| Compound | Symmetry | System | Theory | Remark | Largest spin moment on one atom [μB] |
|---|---|---|---|---|---|
| rhombohedral CaNi4O8 (calcium nickel oxide) | No. 166 | O-site P (site 2 of 2), 12.5% P doping | LDA+U | doubtful: the cells may differ in a second way, such as a distortion that only some of them made, so their differences needn't come from the stated change | 0.936 |
| AgNiO2 | C2/c | (001) surface, 7.4 Å film | HSE12 | - | 1.027 |
| monoclinic HCrO2 | No. 9 | - | r2SCAN | - | 2.527 |
| tetragonal CrTi2ZrN4 (chromium titanium zirconium nitride) | No. 123 | Zr-site Nb, substitution level 1/4 | HSE06 | - | 2.580 |
| tetragonal CoPd6Sb (cobalt palladium antimonide) | No. 123 | - | r2SCAN | - | 2.389 |
| triclinic Ca2NiTe4O10Cl2 | No. 2 | - | PBEsol | - | 1.493 |
| cubic Rb3CrH6 (rubidium chromium hydride) | No. 225 | - | r2SCAN | - | 2.340 |
| KNbO3 | Amm2 | Hf substituting for K, 25% Hf | TASK | - | 0.694 |
| hexagonal BaMn3As3 (barium manganese arsenide) | No. 176 | (0001) surface plane, 6.1 Å slab | r2SCAN | - | 4.119 |
| orthorhombic W6PCl17 | No. 44 | neutral F at an interstitial site, 24-atom simulation cell | r2SCAN | doubtful: the result may have an error that comes from the set-up or the analysis | 0.659 |
| delafossite YCuO2 | No. 166 | Cu-site Nb, 25% Nb doping | MS1 | doubtful: the cells may differ in a second way, such as a distortion that only some of them made, so their differences needn't come from the stated change | 1.310 |
| rhombohedral vanadium(IV) telluride | No. 160 | ultrathin sheet, 1L | HSE06+D3(BJ) | - | 1.479 |